| crystal | system | theory | remark | energy difference between substitutional Sn and the most stable state of Sn there [eV] | substitutional tin–molybdenum vacancy pair energy relative to the most stable tin state there [eV] | energy of the Sn interstitial/interstitialcy relative to the lowest-energy Sn configuration there [eV] |
|---|---|---|---|---|---|---|
| Sn diffusion along the coincidence interface of Mo(001) with TiN(001) | matched at 8:9 surface cells, rotated by 45°, TiN strained by -0.7% and -0.7% | PBEsol | the same calculation in r2SCAN missed its lab check; an idealized interface | 0.00 | 0.55 | 2.07 |